First-principles data

rev-vdW-DF2 gives Al(CH₃)ClI on aluminum-terminated D0₂₃-structured ZrAl₃(110) (remark: some starts fell apart, so it may be short-lived) an Al–Cl bond distance in the adsorbate of 2.44 Å and an Al–I bond distance in the adsorbate of 2.82 Å.